Q: What does HSE06 ΔSCF give for an O atom (bonded to 3 Al at 1.76 to 1.89 Å; 2.7 Å from the defect's centre; 2.4 Å into the amorphous Al2O3 from the interface) at an O vacancy (charge +2; 2.0 Å into the amorphous Al2O3 from the interface) in a stack of a-Al₂O₃-coated a-InGaZnO₄ (remark: atoms' shifts narrowly missed their lab check; one small model of the interface; includes a wider rearrangement of the stack)?
A: The O 1s core-level shift (CLS) referenced to the same atom in the defect-free cell is 0.15 eV.

Q: What does rev-vdW-DF2 give for the elementary step cyclo[CH₂CH₂CH₂CH₂CH₂CH]* → cyclo[CH₂CH₂CH₂CH₂CHCH]* + H* on the Ir(211) surface (remark: this method missed its lab check)?
A: The energy barrier for the surface reaction from the adsorbed initial state is 0.26 eV.